According to r²SCAN on r²SCAN+rVV10 geometries, a C atom (bonded to 3 H and C; one of 6 alike) of intact adsorbed La(iPrCp)3 on α-cristobalite SiO2(101) with 4.9 single silanols per nm² (coverage 0.61 per nm²) has a ground-state partial charge on C from Bader analysis of 0.01 e, a Q_Bader of C (final state, incl. core-hole charge) of -1.10 e, a screening electrons gained by the adsorbate with the core hole (Bader count, which overstates charge transfer) of 0.05 and a spread of the C 1s initial-state shifts across like atoms (highest minus lowest) of 0.40 eV.